Simulation summary

crystal & symmetry & theory & average partial charge on titanium by Bader partitioning [e] & average partial charge on silver by Bader partitioning [e] & average partial charge on boron by Bader partitioning [e] \\
\hline
TiAgB & R-3m & DFT-r2SCAN & 1.34 & -0.43 & -0.91 \\